DFT results

α-quartz O2Si, (Sn_{Si} + B_{Si}) complex, charge 0, spin 1/2, about C1 symmetry, nucleus: Si with 4 O at 1.60 to 1.62 Å, 3.44 Å from the atom with the most spin | DD-PBE0 on HSE06 geometries (remark: the isotropic part lacks core polarization) | isotropic HFCC of ²⁹Si 0.82 MHz | anisotropic ²⁹Si hyperfine constant b (A∥ = a + 2b) -0.29 MHz
β-N4Si3, point defect O_{i}, charge +1, spin 1/2, about C1 symmetry, nucleus: Si with 4 N at 1.69 to 1.80 Å, 1.8 Å from the atom with the most spin, the higher in isotropic coupling's size of 2 such | HSE06 (remark: the isotropic part lacks core polarization) | isotropic HFCC of ²⁹Si 18.8 MHz | anisotropic ²⁹Si hyperfine constant b (A∥ = a + 2b) -0.20 MHz
diamond cubic Si (space group Fd-3m), point defect Ir_{i}, charge 0, spin 1/2, about Cs symmetry, nucleus: Si with 4 Si at 2.35 to 2.37 Å, 3.8 Å from the atom with the most spin, mean of 2 alike | HSE06 (remark: the isotropic part lacks core polarization) | isotropic HFCC of ²⁹Si -15.8 MHz | anisotropic ²⁹Si hyperfine constant b (A∥ = a + 2b) -2.03 MHz
4H-CSi, (V_{C} + V_{C}) complex, 4H polytype, charge +1, spin 1/2, on the hexagonal site of C and the quasi-cubic site of C, about Cs symmetry, nucleus: Si with 3 C at 1.87 to 1.91 Å and 1 Si at 2.62 Å, with the most spin, mean of 2 alike | HSE06 (remark: the isotropic part lacks core polarization) | isotropic HFCC of ²⁹Si -223 MHz | anisotropic ²⁹Si hyperfine constant b (A∥ = a + 2b) -30.7 MHz
sinoite (N2OSi2), (V_{Si} + V_{O}) complex, charge 0, spin 1, about C1 symmetry, nucleus: Si with 1 O at 1.64 Å and 3 N at 1.71 to 1.74 Å, 4.55 Å from the atom with the most spin | DD-PBE0 on HSE06 geometries (remark: the ground state is unsure; the isotropic part lacks core polarization) | isotropic HFCC of ²⁹Si 10.6 MHz | anisotropic ²⁹Si hyperfine constant b (A∥ = a + 2b) -0.96 MHz
zinc-blende Si0.5Ge0.5 (space group F-43m), (V_{Si} + V_{Ge}) complex, an ordered alloy, charge +1, spin 1/2, about Cs symmetry, nucleus: Si with 3 Ge at 2.39 to 2.40 Å, with the most spin | PBEsol on HSE06 geometries (remark: the isotropic part lacks core polarization) | isotropic HFCC of ²⁹Si -181 MHz | anisotropic ²⁹Si hyperfine constant b (A∥ = a + 2b) -28.1 MHz